First-principles data

According to r2SCAN+rVV10 with HSE06 band edges, Vac_{Te} in SnAg2Te2Se (Cmc21) (growth conditions most conducive to defect formation) (remark: further charges may be stable) has a ΔH_f (E_F = E_VBM + E_g/2) of 0.97 eV.

According to DD-RSH-CAM, P_{Si} in Bi2Si3O9 (P63/m) has a (+/0) donor level above the valence band of 5.42 eV, a (+/0) donor level below the conduction band of 1.22 eV, a (0/−) acceptor level above the valence band of 5.82 eV and a (0/−) acceptor level below the conduction band of 0.81 eV.